Computed values

Pb2Si2CGe3 [Cm, monoclinic]
functional: r2SCAN
avg. NN distance (Pb): 2.367 angstrom